r2SCAN+U run on MgV3O8 (C2/c) finished: Bader partial charge averaged over Mg sites = 1.78 e, Bader partial charge averaged over V sites = 2.28 e, Bader partial charge averaged over O sites = -1.08 e